At the r2SCAN level, rock-salt SrSe (110) (13.2 Å thick film) shows an ionisation energy of 4.30 eV.

At the MACE-MPA-0 (machine-learned potential) level, CuZnS$_2$ (010) (space group No. 26) (13.0 Å thick film) shows a surface energy γ of 0.39 J m-2.

At the r2SCAN level, BaPbCaWO$_6$ (space group No. 82) shows a conduction-band effective mass of 0.89 mₑ.

According to PBE, Si substituting for Be in antifluorite Be2B (space group Fm-3m) (1 in 32) (remark: doubtful) has a substitution energy E$_{sub}$ of -0.94 eV.

At the SevenNet-l3i5 (machine-learned potential) level, Zn$_4$Se$_2$TeS (space group No. 121) shows a V/N of 24.1 Å^3/atom.

According to LDA, the point defect Mn$_{Ge}$ (site 1 of 2) in R8 Ge (6.25% Mn-doped, under +2.4% (0001) epitaxial strain) has a DOS near E$_F$ (about ±0.4 eV) of 0.279 states/eV per atom, a spin polarisation near the Fermi level of 13.98 %, a net magnetic moment of the simulation cell (spin only) of 3.234 Bohr magnetons and a maximum spin magnetic moment on a single atom of 3.784 Bohr magnetons.

At the PBE level, Mg$_2$ZnO$_3$ (space group No. 12) shows a computed minimum direct energy gap of 3.183 eV.

At the PBEsol level, Li4SiCPN3 (space group Amm2) (remark: doubtful) shows a hole effective mass (harmonic mean over directions) of 0.914 mₑ.